Calculated properties

the reaction RhF6* → RhF5* + F* on Rh(111) precovered with 9.9 H per nm² (1.01 nm² cell) was studied in harmonic transition-state theory on r²SCAN+rVV10//rev-vdW-DF2 (remark: the same calculation in rev-vdW-DF2 missed its lab check on clean surfaces' barriers; the energy of spin polarization is rev-vdW-DF2's; any barrier to entering the layer is left out; the slab's lower magnetic state isn't used; may be too fast, as any rise to the separated fragments isn't counted), where its base-10 logarithm of the reaction probability per incident gas molecule at 300 °C, if not blocked by the layer equals 0.0.
Within harmonic transition-state theory on rev-vdW-DF2, the reaction Hf(N(CH3)2)3(NH)* + H* → Hf(N(CH3)2)2(NH)* + HN(CH3)2* on Hf/N-terminated HfN(100) (remark: this method missed its lab check on barriers; a much lower path may exist) is found to have a base-10 logarithm of the per-site forward rate constant in s⁻¹ at 200 °C and unit coverages of -9.9, a base-10 logarithm of the per-site forward rate constant in s⁻¹ at 300 °C and unit coverages of -5.9, a base-10 logarithm of the per-site forward rate constant in s⁻¹ at 400 °C and unit coverages of -3.1 and a 300 °C reverse rate constant per site at unit coverages, log10(k/s⁻¹) of 4.3.
Within binary-encounter-Bethe (BEB) theory on G0W0 levels//ωB97X-D3(BJ), gaseous Ta(OMe)2 (name: dimethoxotantalum) (remark: not checked against measurements; a ground state's spin is unsure) is found to have a peak total electron-impact ionisation cross-section of 16.2 Å² and an electron energy at the ionization cross section maximum of 70 eV.
Within r²SCAN+rVV10 on rescaled rev-vdW-DF2 geometries, F_ad on ScSi(010) (Sc termination) (axes c < a < b, 1.7 F atoms/nm², most stable site) (remark: the same calculation in rev-vdW-DF2 missed its lab check on pure metals) is found to have an E<sub>ads</sub> of F vs. HF(g) − ½ H<sub>2</sub>(g), negative if exothermic of -2.45 eV.
The band of the O-H stretch of weakly hydrogen-bonded OH bonded to Si (the highest in wavenumber of 3 such; 2 modes per cell) at the reacting site after the step Zr-O-H* + HfCl4 → Zr-O-HfCl3* + HCl (earlier: ZrCl4 binds at O-H and loses Cl as HCl, then H2O replaces the grafted group's Cl with OH, releasing HCl (three times)) on SiO<sub>2</sub>(101) (α-cristobalite, 4.9 single silanols/nm²) (supercell cross-section 1.6 nm²) was studied in PBEsol (remark: such values missed their lab check in r2SCAN+rVV10; the product may have lower forms), where its intensity-weighted mean harmonic frequency equals 3604 cm^-1.
A Ga atom (bonded to 4 O and 1 H; to 4 O without the defect; 2.11 Å from the defect) at interstitial H (charge -1; as H on metal; nearest metals Ga at 1.6 Å, Ga at 2.1 Å, In at 2.9 Å, Ga at 3.0 Å and Ga at 3.0 Å) in In-Ga-O in the amorphous phase (In:Ga at. ratio 1:5) was studied in r²SCAN (remark: not checked against measurements; a learned potential made the glass; usually not the lowest form at this charge; without the cell's charged background, about 0.2 eV higher per unit of positive charge; with the core hole its sign may differ), where its initial-state chemical shift of the Ga 1s binding energy from its mean in the defect-free film equals -0.33 eV and its ΔE<sub>B</sub>(Ga 1s, initial state) with respect to the same site in the defect-free cell equals -0.03 eV.
the pre-reactive complex for the protonolysis reaction InF<sub>3</sub> + CH<sub>3</sub>CH<sub>2</sub>OH → In(CH<sub>3</sub>CH<sub>2</sub>O)F<sub>2</sub> + HF in the gas phase (spin singlet) was studied in PW6B95-D3(BJ)//ωB97X-D3(BJ) (remark: not checked against measurements), where its enthalpy at 298 K with respect to the infinitely separated reactants equals -110.6 kJ/mol.
A Cu<sub>Ti</sub> center in anatase (titanium dioxide) (spin state with total moment 2 μB for defect charge -1 and 1 μB for defect charge -2) was studied in r²SCAN (remark: the host also self-traps holes; such energies were too low in their lab check), where its vertical emission energy for radiative hole capture at charge state -2 equals 0.48 eV and its E<sub>abs</sub> for hole photoemission to the valence band from q = -1 (vertical) equals 2.20 eV.
A surface O atom (bonded to 2 Zn, and to B of the adsorbate; 1.5 Å below the adsorbate-free surface's top heavy atom) beside reacted BCl3 (split into BCl2 (on O) and Cl (on Zn)) on fluorinated wurtzite ZnO(10-10), with 11.9 F per nm² (coverage 0.75 per nm²) was studied in r²SCAN on r²SCAN+rVV10 geometries (remark: the surface is metastable, as it has a lower form; other products may be lower), where its ground-state Bader charge of O equals -1.45 e and its O Bader charge (core-hole state, incl. hole charge) equals -0.88 e.
The Li<sub>Zn</sub>–Zn<sub>Ga</sub> center in IGZO [P2/m, no. 10] (Ga and Zn ordered in rows, charge +1, spin 3/2, about C1 symmetry, nucleus: Zn with 5 O at 1.94 to 2.20 Å, part of the defect, 5.18 Å from the atom with the most spin) was studied in PBEsol on HSE06 geometries (remark: the sign means little, as η is near 1), where its C<sub>Q</sub>(⁶⁷Zn) equals -11.3 MHz.
Within r²SCAN+rVV10//rev-vdW-DF2, MoI<sub>4</sub> on Si-terminated tetragonal MoSi<sub>2</sub>(112) with 7.3 preadsorbed H atoms per nm² (cell cross-section 1.24 nm^2) (remark: the same calculation in rev-vdW-DF2 missed its lab check on clean surfaces; the surface itself rearranges; the layer rearranges into a higher form than its reference, and a lower one may exist; it may split as it lands; an adsorbed state may be short-lived) is found to have a change in adsorbate binding energy from the clean surface (positive = weakened, negative = strengthened) of 1.44 eV.
Within HSE06 ΔSCF on r²SCAN geometries, a Ga atom (neighbours O at 1.83, 1.83, 1.83 and 1.93 Å; nearest metal Ga at 2.90 Å; 2.41 Å from the defect) at interstitial H (charge +1; as a hydroxyl; nearest metals Ga at 2.4 Å, Zn at 2.5 Å, Ga at 2.7 Å, Zn at 2.8 Å and In at 2.9 Å) in amorphous multicomponent oxide with In, Ga and Zn cations in a mole ratio of 1:1:2 (remark: not checked against measurements; a learned potential made the glass; without the cell's charged background, about 0.2 eV higher per unit of positive charge) is found to have a gallium 2p core-level binding energy minus its mean value in the film without defects of 0.55 eV.
A C atom (bonded to 3 H and N; one of 6 alike) of intact adsorbed ZrCp(NMe2)3 on bare (010) surface of NiSi (space group Pnma, b < a and b < c) (θ = 0.44 nm⁻²) was studied in RPBE ΔSCF on r²SCAN+rVV10 geometries (remark: its lab check passed, but had no case like this; the thin slab distorts; the surface is metastable, as it has a lower form; partly dissociated, with a bond stretched by over 18%; a charge-transfer final state, so the main line may lie higher), where its C 1s core-level binding energy (CLBE, Fermi-level reference, aligned to one measured peak) equals 286.09 eV.
Within r²SCAN, a Cr<sub>i</sub> center in InAlP<sub>2</sub> [P-4m2, no. 115] is found to have a net atomic charge of Cr from Bader analysis, defect charge state +2 of 0.94 e and a net atomic charge of Cr from Bader analysis, defect charge state +1 of 0.77 e.
the gas-phase protolysis Sn(CH3)4 + HCOOH → Sn(HCOO)(CH3)3 + CH4 was studied in PW6B95-D3(BJ)//ωB97X-D3(BJ), where its 298 K reaction enthalpy equals -98.4 kJ/mol.
Mo((CH3)3CN)2(N(CH3)2)2 adsorbed on Mo(321) precovered with 1.8 (CH3)3CN per nm² (cell cross-section 1.67 nm^2) was studied in r²SCAN+rVV10//rev-vdW-DF2 (remark: the same calculation in rev-vdW-DF2 missed its lab check on clean surfaces; it may split as it lands), where its binding energy to the surface (negative if bound) equals -4.21 eV.